FeBi2SnO6 (P21/c), (010) surface, 9.0 Å film / PBEsol+DMFT / largest lasting moment of a d shell in the paramagnet: 3.849 μB / largest instantaneous moment of a d shell: 3.871 μB
FeScSi (P4/nmm), (100) surface plane, 5.8 Å film / HSE / density of states within about 0.2 eV of the Fermi level: 0.553 states/eV per atom
CdK₂Cs₂P₂ (R3̄m), neutral K on the Cs site, 49-atom cell, from the pure elements / r²SCAN / formation energy: 0.06 eV
Sc2S3 (Fddd), (100) surface, 3.7 Å film / GGA-PBEsol / ionization potential: 5.93 eV
Cu₃YP₂ (P3̄m1), (112̄0) surface plane, 3.9 Å film / r2SCAN+rVV10 / ionization potential: 4.44 eV
Hg₄Po₃Te (Pm3̄m) / PET-MAD-S 1.6 (machine-learned potential) / bulk modulus: 47 GPa
Cu2CdSiS2Se2 (Fmm2), (110) surface, 13.9 Å film / r²SCAN / calculated band gap: 0.76 eV
Fe₄TaHf₃ (P4/mmm) / TM / density of states within about 0.4 eV of the Fermi level: 0.573 states/eV per atom / spin polarisation near the Fermi level: 50.55 % / largest spin moment on one atom: 0.810 μB